crystal & symmetry & case & theory & remark & result \\
\hline
ordered In$_{1.5}$Al$_{0.5}$O$_{3}$ & P-6m2 & - & DFT (PBEsol) & without LO-TO splitting & highest Γ-point phonon frequency 733 cm⁻¹ \\
NbPtRhRu & Pmmm & neutral vacancy on the Rh sublattice, pure-element reservoirs, 32-atom supercell & DFT (PBEsol) & - & energy of formation 2.96 eV \\
Ba$_{3}$Hf$_{2}$O$_{9}$Zr & P-3m1 & N-on-O substitution (next to 1 Hf and 1 Zr), on 1 of 18 sublattice sites & r2SCAN meta-GGA & - & lattice constant a 5.934 Å; c lattice constant 7.266 Å; average bond length at the dopant site (2 nearest neighbors) 2.177 Å; ΔV/V (per-atom volumes) 0.746 % \\
MgLa5Sc2 & I4mm & - & SCAN+rVV10 & - & electronic density of states near the Fermi level (within about 0.4 eV) 1.180 states/eV per atom \\
gold (Au) & Fm-3m & Sc substitutional, on 1 of 27 sublattice sites & r2SCAN meta-GGA & - & electronic density of states near the Fermi level (within about 0.4 eV) 0.327 states/eV per atom \\
β-selenium dioxide & Pmc2$_{1}$ & Cu-on-Se substitution (site 1 of 2), on 1 of 16 sublattice sites & rVV10 & doubtful: the cell's symmetry or starting geometry may have kept it from a lower structure & net spin magnetization integrated over the cell 3 μB; largest on-site spin moment 0.960 μB \\
GeMnSc & P4/nmm & - & HSE03 & - & magnetization M 1.23 μ_B/atom \\
copper(II) tantalate (CuTa$_{2}$O$_{6}$) & P-1 & (001) surface, 17.8 Å thick film & MACE-MPA-0 (machine-learned potential) & not the ground state & surface energy 1.20 J/m2 \\